| crystal | space group | case | functional | remark | result |
|---|---|---|---|---|---|
| Au1 S2 Ta14 | R-3 | - | DFT (LDA) | - | N(E) within ~0.4 eV of E<sub>F</sub> 0.704 states/eV per atom |
| Co1 I2 O6 | P2<sub>1</sub> | - | DFT-HSE06 | - | total magnetic moment per atom 0.33 μB/atom |
| O1 S2 Sb2 | Cmc2<sub>1</sub> | (100) facet, 5.8 Å thick film | DFT-HSE06 | - | surface energy γ 0.34 J/m^2 |
| post-perovskite CaIrO<sub>3</sub> | - | - | r2SCAN-L | - | N(E) within ~0.4 eV of E<sub>F</sub> 0.544 states/eV per atom |
| Co7 Ge6 Zr4 | Im-3m | Ag at the Zr position, substituted fraction x = 1/8 | DFT-r2SCAN | - | substitutional energy 3.14 eV |
| N2 Si1 Sn1 Ti4 | P-6m2 | P at the N position, substituted fraction x = 1/8 | vdW-DF3-opt1 | - | N(E) within ~0.4 eV of E<sub>F</sub> 0.618 states/eV per atom |
| As4 Ca1 In2 Sr2 | C2/m | (110) facet, 8.1 Å thick film | WC | doubtful: it includes the strain energy of another functional's geometry | surface energy γ 0.73 J/m^2 |
| B2 Ge1 Nb4 Sn1 | P-6m2 | - | DFT-HSE06 | doubtful: it includes the strain energy of another functional's geometry | formation enthalpy -0.59 eV/atom |